Computed values

Formula & Case & Functional & Remark & ²H quadrupole coupling constant C_Q [MHz] & EFG tensor asymmetry \\
\hline
low-density amorphous InGaZnO$_{4}$ (4.75 g/cm³) & H atom (of a hydroxyl; nearest O at 0.967 and 2.73 Å; its O has Ga at 1.92 Å (which has 4 O), Ga at 1.96 Å (4 O)) at an O vacancy holding two H (charge +2; as one H on metal and a hydroxyl; the missing O was bonded to 2 In and 1 Ga; nearest metals Ga at 1.7 Å, In at 2.0 Å, In at 2.4 Å, Ga at 3.3 Å and Zn at 3.8 Å) & LAK on r²SCAN geometries & such values missed their lab check, which had only other elements; a learned potential made the glass & 0.298 & 0.10 \\
amorphous 1:3:6 indium-gallium-zinc oxide & H atom (of a hydroxyl; nearest O at 0.976 and 2.18 Å; its O has Zn at 2.02 Å (which has 5 O), Zn at 2.08 Å (4 O), In at 2.41 Å (3 O)) at interstitial H (charge -1; as a hydroxyl; nearest metals Zn at 2.4 Å, Zn at 2.4 Å, In at 2.6 Å, Zn at 2.7 Å and Zn at 2.7 Å) & r2SCAN meta-GGA & such values missed their lab check, which had only other elements; a learned potential made the glass; metals trap two of the electrons, and in HSE06 such forms are almost never as stable as charge +1 & 0.267 & 0.03 \\
non-crystalline In$_{2}$O$_{3}$ & H atom (of a hydroxyl; nearest O at 0.972 and 2.46 Å; its O has In at 2.18 Å (which has 5 O), In at 2.20 Å (6 O), In at 2.25 Å (5 O)) at interstitial H (charge +1; as a hydroxyl; nearest metals In at 2.6 Å, In at 2.6 Å, In at 2.7 Å, In at 3.1 Å and In at 3.3 Å) & LAK on r²SCAN geometries & such values missed their lab check, which had only other elements; a learned potential made the glass & 0.283 & 0.05 \\
amorphous In-Ga-Zn oxide (In:Ga:Zn = 2:2:1) & H atom (of a hydroxyl; nearest O at 0.976 and 2.04 Å; its O has Zn at 2.00 Å (which has 4 O), In at 2.18 Å (6 O)) at interstitial H (charge +1; as a hydroxyl; nearest metals Zn at 2.4 Å, Zn at 2.4 Å, In at 2.7 Å, In at 3.4 Å and Ga at 3.5 Å) & HSE06 on r²SCAN geometries & such values missed their lab check, which had only other elements; a learned potential made the glass & 0.266 & 0.07 \\
amorphous 10:1:1 indium-gallium-zinc oxide & H atom (neighbours In at 1.92 Å (which has 5 O), In at 2.15 Å (4 O); nearest O at 2.70 and 2.76 Å) at an O vacancy holding one H (charge +1; as H on metal; the missing O was bonded to 2 In, 1 Ga and 1 Zn; nearest metals In at 2.1 Å, Zn at 2.2 Å, In at 2.2 Å, Ga at 2.4 Å and In at 3.6 Å) & r2SCAN meta-GGA & such values missed their lab check, which had only other elements; a learned potential made the glass & 0.029 & 0.68 \\
amorphous In-Zn oxide (In:Zn = 1:3) & H atom (neighbours Zn at 1.66 Å (which has 3 O), In at 1.94 Å (4 O); nearest O at 2.48 and 2.60 Å) at an O vacancy holding one H (charge -1; as H on metal; the missing O was bonded to 1 In and 3 Zn; nearest metals Zn at 1.9 Å, Zn at 2.0 Å, Zn at 2.1 Å, In at 2.1 Å and Zn at 3.0 Å) & HSE06 on r²SCAN geometries & such values missed their lab check, which had only other elements; a learned potential made the glass; it may ionize in a larger cell; metals trap two of the electrons, and in HSE06 such forms are almost never as stable as charge +1 & 0.061 & 0.29 \\
amorphous 4:2:3 indium-gallium-zinc oxide & H atom (neighbours Ga at 1.52 Å (which has 3 O); nearest O at 2.15 and 2.50 Å) at an O vacancy holding one H (charge -1; as H on metal; the missing O was bonded to 2 In and 2 Ga; nearest metals In at 1.5 Å, Zn at 1.7 Å, In at 2.3 Å, Ga at 2.8 Å and Ga at 3.7 Å) & HSE06 on r²SCAN geometries & such values missed their lab check, which had only other elements; a learned potential made the glass; metals trap two of the electrons, and in HSE06 such forms are almost never as stable as charge +1 & 0.087 & 0.00 \\
amorphous 1:2:1 indium-gallium-zinc oxide & H atom (of a hydroxyl; nearest O at 1.008 and 1.52 Å; its O has Ga at 1.85 Å (which has 4 O), Zn at 1.95 Å (4 O)) at interstitial H (charge -1; as a hydroxyl; nearest metals Zn at 2.4 Å, Ga at 2.5 Å, Zn at 2.6 Å, Ga at 2.7 Å and Zn at 2.7 Å) & r2SCAN meta-GGA & such values missed their lab check, which had only other elements; a learned potential made the glass; it may ionize in a larger cell; metals trap two of the electrons, and in HSE06 such forms are almost never as stable as charge +1 & 0.173 & 0.10 \\